Calculated properties

Task: estimate the DD-RSH-CAM, as a correction to r2SCAN result for the (001) surface of KLiO (P4/nmm).
Answer: ionisation energy by DD-RSH-CAM 2.80 eV and electron affinity by DD-RSH-CAM -3.64 eV

Task: estimate the DD-RSH-CAM, as a correction to r2SCAN+rVV10 result for the (101) surface of TbEr3Br6 (P2/m) (remark: 4f levels left out).
Answer: ionisation energy by DD-RSH-CAM 4.69 eV and electron affinity by DD-RSH-CAM 2.93 eV

Q: What does DD-RSH-CAM, as a correction to r2SCAN+rVV10 give for the (10-1) face of AlGa2InHg2S8 (No. 5)?
A: The ionisation energy by DD-RSH-CAM is 7.76 eV and the electron affinity by DD-RSH-CAM is 4.53 eV.

Q: What does DD-RSH-CAM, as a correction to r2SCAN give for the (010) face of Hf3AlLaSr5Ge2O18 (No. 8) (against: GaN) (remark: a learned potential puts a cut that couldn't be used 0.20 J/m² lower)?
A: The ionisation energy by DD-RSH-CAM is 8.23 eV and the electron affinity by DD-RSH-CAM is 0.50 eV.

Q: What does DD-RSH-CAM, as a correction to r2SCAN+rVV10 give for the (01-15) face of Ba3H2Si2O6 (No. 166)?
A: The ionisation energy by DD-RSH-CAM is 7.53 eV and the electron affinity by DD-RSH-CAM is -0.11 eV.

Q: What does DD-RSH-CAM, as a correction to r2SCAN+rVV10 give for the (001) surface of Li6Nb5WOF35 (P1)?
A: The ionisation energy by DD-RSH-CAM is 13.59 eV and the electron affinity by DD-RSH-CAM is 4.31 eV.

In experiments on V2O5 (Pmmn), the electron affinity is 6.46 eV.
Task: estimate the DD-RSH-CAM, as a correction to r2SCAN+rVV10 result for the (110) surface of V2O5 (P42/m).
Answer: ionisation energy by DD-RSH-CAM 9.95 eV and electron affinity by DD-RSH-CAM 6.16 eV

Q: What does DD-RSH-CAM, as a correction to r2SCAN+rVV10 give for the (2-1-16) face of GaTlF6 (No. 148) (remark: about 0.7 eV more on a face of like energy)?
A: The ionisation energy by DD-RSH-CAM is 13.61 eV and the electron affinity by DD-RSH-CAM is 5.29 eV.

Task: estimate the DD-RSH-CAM, as a correction to r2SCAN+rVV10 result for the (0001) face of MgCsSiTe3 (No. 162).
Answer: ionisation energy by DD-RSH-CAM 2.44 eV and electron affinity by DD-RSH-CAM -0.56 eV

Task: estimate the DD-RSH-CAM, as a correction to r2SCAN+rVV10 result for the (100) face of monoclinic CaSi2O5.
Answer: ionisation energy by DD-RSH-CAM 9.20 eV and electron affinity by DD-RSH-CAM 0.16 eV